compound & space group & case & lab value & theory & remark & result \\
\hline
tetragonal AgFSeSr & No. 129 & - & - & PBE & - & G_VRH 24.95 GPa; E_VRH 64.60 GPa; elastic stiffness coefficient c11 97.58 GPa; elastic stiffness coefficient c12 31.18 GPa \\
cubic Fe (iron) & No. 225 & (111) surface plane, t_film = 11.8 Å & Fe (Im-3m): work function 4.3 eV (single crystal, (111) face) & PBE & doubtful & work function 5.13 eV \\
monoclinic Cd2S5Zn3 & No. 8 & neutral Zn vacancy (site 1 of 3), 30-atom supercell & - & PBE & - & average displacement of first-nearest-neighbor atoms away from the defect site 0.039 Å; displacement d_max of the most displaced host atom 0.232 Å \\
monoclinic Li2HfO3 (lithium hafnate) & No. 15 & (010) surface plane, t_film = 13.4 Å & - & PBEsol & - & surface energy γ 2.64 J m⁻² \\
PbSi2C3 & Imm2 & - & - & PBE+D3 & doubtful: it includes the strain energy of another functional's geometry & formation energy per atom 0.37 eV atom⁻¹ \\
orthorhombic GeMoSi & No. 43 & - & - & PET-MAD-S 1.6 (machine-learned potential) & - & formation energy per atom -0.22 eV atom⁻¹ \\
α-Ti & P63/mmc & (0001) surface, 13.7 Å film & - & PBEsol & - & mean nearest-neighbor separation 2.753 Å; extent of the slab's atomic coordinates along the surface normal 11.27 Å; minimum interatomic distance 2.719 Å \\
orthorhombic Al4Cu & No. 71 & neutral Cu vacancy, 35-atom simulation cell, Al-rich chemical potentials & - & r2SCAN & doubtful: it includes the strain energy of another functional's geometry & formation enthalpy 0.79 eV \\
CaSi & - & (001) film, about 8 Å thick & - & PBE & - & calculated VBM–CBM gap 0.00 eV \\
InSi2TaO8 & I-4m2 & neutral O interstitial, 36-atom cell, from the pure elements & - & MACE-MPA-0 (machine-learned potential) & - & formation enthalpy 2.43 eV \\
monoclinic Mn2P2S3Te3 & No. 8 & ultrathin sheet, number of layers: 1 & - & rev-vdW-DF2 & - & net magnetization 0.88 μB per atom \\
Ge2ScBiSeTe4 & Cm & - & - & PET-OMat-S (machine-learned potential) & doubtful: the cell and its end members may not have kept one structure & ΔE_mix vs. Cm Ge2Bi2SeTe4 and Cm Ge2Sc2SeTe4 10.60 meV/atom \\